{"formula": "carbon interstitial close to the amorphous HfO2/amorphous InGaZn4O7 interface", "case": "4.3 Å into the amorphous HfO2 from interface 1, bonded to 3 O at charge +4, bonded to 1 Hf + 2 O at charge +2", "xc": "DFT-HSE06", "remark": "one site in one model; shallow levels aren't counted; includes a wider rearrangement of the stack", "stable charge q between the valence and conduction band edges of a-InGaZn4O7 [e]": 4}